DFT results

HfNbTi2O8 (space group P422); rev-vdW-DF2 (remark: doubtful: it includes the strain energy of another functional's geometry); heat of formation: -3.16 eV atom⁻¹
Al3Sn (space group I4/mmm), neutral Sn vacancy, 32-atom cell, Al-rich; PBE+D3(BJ) (remark: doubtful: it includes the strain energy of another functional's geometry); E_form: 0.72 eV
triclinic Li8Se3SO16 (space group P1, No. 1); SevenNet-0 (machine-learned potential); heat of formation: -1.59 eV atom⁻¹
CoNiSi4 (space group Pmmn), (100) surface, 7.5 Å film; r²SCAN; average DOS within approximately ±0.2 eV of the Fermi level: 0.380 states/eV per atom
trigonal Ta2ZnS4 (space group P-3m1, No. 164), 2D form, 2-layer slab; DFT-LDA; workfunction: 5.57 eV
trigonal InAlN2 (space group P3m1, No. 156), neutral N vacancy (next to 1 Al and 3 In), 36-atom supercell; r²SCAN; average outward displacement of the defect's nearest neighbors: -0.065 Å; max. displacement of host atoms: 0.236 Å
orthorhombic SnGe7 (space group Pmm2, No. 25); GGA-PBEsol; average DOS within approximately ±0.4 eV of the Fermi level: 0.064 states/eV per atom
orthorhombic TaNb2Co8Ni (space group Pmm2, No. 25); GGA-PBE (remark: doubtful); average DOS within approximately ±0.4 eV of the Fermi level: 0.852 states/eV per atom; spin polarisation near the Fermi level: -33.25 %
Zr2Sn2S3Se5 (space group P1), neutral Zr vacancy (next to 2 S and 4 Se), 24-atom cell, from the pure elements; PBE+D3(BJ); E_form: 6.68 eV
rhombohedral MgZn5O6 (space group R3, No. 146), neutral Zn vacancy (site 2 of 3), 24-atom supercell; GGA-PBEsol (remark: doubtful: the moment doesn't fit the electron count, so bands are partly filled on this k-mesh); computed largest eigenvalue gap in the neighborhood of the Fermi level: 1.289 eV; computed electronic gap between occupied and empty levels: 0.000 eV
cubic Nb6AlIn (space group Pm-3, No. 200); MACE-MPA-0 (machine-learned potential); volume: 18.3 Å^3/atom
tetragonal CsAgF3 (space group I4/mcm, No. 140), Ba replacing Cs, site fraction 1/6; PET-MAD-S 1.6 (machine-learned potential) (remark: doubtful); energy of substitution: -4.28 eV